- YMnFeSi<sub>2</sub> (F222), at 12 GPa: SOGGA density of states within about 0.4 eV of the Fermi level 0.730 states/eV per atom, spin polarisation near the Fermi level -32.72 %, largest spin moment on one atom 1.782 μB
- AlB<sub>5</sub>N<sub>3</sub>Sb<sub>3</sub> (Amm2), using the AlB<sub>5</sub>N<sub>3</sub>As<sub>3</sub> cell parameters: OFR2 (remark: doubtful) density of states within about 0.4 eV of the Fermi level 0.254 states/eV per atom
- MnPd<sub>2</sub> (Fmmm): rMGGAC density of states within about 0.4 eV of the Fermi level 0.389 states/eV per atom, largest spin moment on one atom 4.085 μB; vs measured: MnPd2 (orthorhombic, Pnma): ordered moment 4 μB (powder, for Mn, sample with 32 at% Mn, neutron diffraction)
- ordered VMo<sub>0.5</sub>W<sub>0.5</sub>S<sub>4</sub> (Pmm2): rVV10 density of states within about 0.4 eV of the Fermi level 0.548 states/eV per atom, shear modulus (Hill average) 30.64 GPa, Young's modulus (Hill average) 77.61 GPa, Poisson's ratio (Hill average) 0.267
- Ta<sub>8</sub>Nb<sub>3</sub> (C2/m), at 4.5 GPa: PBEsol density of states within about 0.4 eV of the Fermi level 1.305 states/eV per atom
- Co<sub>3</sub>Ru<sub>4</sub>Cu<sub>5</sub> (P3m1): PBEsol density of states within about 0.4 eV of the Fermi level 0.856 states/eV per atom, spin polarisation near the Fermi level -24.42 %, shear modulus (Hill average) 99.19 GPa, Young's modulus (Hill average) 259.2 GPa, elastic constant C11 393.3 GPa, elastic constant C12 174.6 GPa
- NaLaNiCuAs<sub>2</sub> (P-6m2), +0.8% equibiaxial strain in (0001): r²SCAN+SOC density of states within about 0.4 eV of the Fermi level 0.525 states/eV per atom
- Nb6MoMn (Pmmm): r2SCAN density of states within about 0.4 eV of the Fermi level 0.852 states/eV per atom, energy relative to the I4/mmm order -4.705 meV/atom
- TiNi3Ge2 (P63/mmc): TPSS density of states within about 0.4 eV of the Fermi level 0.707 states/eV per atom
- Pt2Al (Pnma): MN12-SX density of states within about 0.4 eV of the Fermi level 0.265 states/eV per atom
- TiFe<sub>6</sub>Ge<sub>4</sub>Si<sub>2</sub> (P6/mmm): HSE06 (remark: doubtful: this method may have relaxed the cell to another structure than the given one) density of states within about 0.4 eV of the Fermi level 0.284 states/eV per atom, largest spin moment on one atom 2.877 μB
- CaPd<sub>6</sub>Bi (Amm2): HSE06 density of states within about 0.4 eV of the Fermi level 0.256 states/eV per atom